DFT results

Formula, Space group, System, Functional, Result
ordered Mg0.75Cd0.25O, "Pm-3m, no. 221", -, SevenNet-l3i5 (machine-learned potential), θD^el 596.0 K
ZrNiSi2(010) slab, "Pmn21, no. 31", thickness t = 11.3 Å, PBEsol, density of electronic states g(E) within roughly 0.2 eV on either side of the Fermi level 0.508 states/eV per atom